{"formula": "Cs3KLi2P2", "sg": "Pm", "xc": "r2SCAN+D4", "static dielectric constant": 14.3}
{"formula": "MgBeGe2P4", "sg": "I-4", "xc": "r2SCAN meta-GGA", "static dielectric constant": 11.0}
{"formula": "KSr2O6I", "sg": "R-3", "xc": "r2SCAN meta-GGA", "static dielectric constant": 9.9}
{"formula": "spinel ZnGa2O4", "sg": "Fd-3m", "xc": "DFT (PBEsol)", "static dielectric constant": 11.2, "observed": "static permittivity 9.8 (spinel, ceramic)"}
{"formula": "RbHS", "sg": "I4/m", "xc": "DFT (PBEsol)", "static dielectric constant": 8.5}
{"formula": "Ca2Ta2O7", "sg": "P-1", "case": "on the lattice of Ca2V2O7", "xc": "DFT (PBEsol)", "static dielectric constant": 9.6, "observed": "unstrained Ca2Ta2O7 (monoclinic weberite polytype): static permittivity 22.6 (ceramic, microwave frequency, corrected for porosity)"}
{"formula": "Rb5Na3S4", "sg": "Pm", "xc": "r2SCAN meta-GGA", "static dielectric constant": 8.7}
{"formula": "ScRhZn4", "sg": "F-43m", "case": "-1.2% uniaxial strain along [001]", "xc": "DFT (PBEsol)", "remark": "doubtful", "static dielectric constant": 56.1}